DFT results

We ran ωB97X-D3(BJ) on the gas-phase TS for protolytic formation of W(CH₃)₄Cl₂ from W(CH₃)₅Cl and HCl with release of CH₄ (on the singlet potential energy surface) and found that its bond-breaking W···C distance is 2.30 angstrom, its Mayer bond order (MBO) of the W–C bond being broken is 0.83, its bond-breaking H···Cl distance is 1.40 angstrom, its Mayer bond order (MBO) of the H–Cl bond being broken is 0.67, its incipient W–Cl bond distance is 2.80 angstrom and its MBO of the forming W–Cl bond is 0.44.
When the gas-phase ligand-exchange TS for WH₂(CH₃)₄ + SiH₄ → WH₃(CH₃)₃ + SiH₃CH₃ (on the singlet potential energy surface) is calculated with ωB97X-D3(BJ), the bond-breaking W···C distance is 2.50 angstrom, the Mayer bond order (MBO) of the W–C bond being broken is 0.33, the bond-breaking Si···H distance is 1.87 angstrom, the Mayer bond order (MBO) of the Si–H bond being broken is 0.20, the incipient W–H bond distance is 1.70 angstrom and the MBO of the forming W–H bond is 0.70.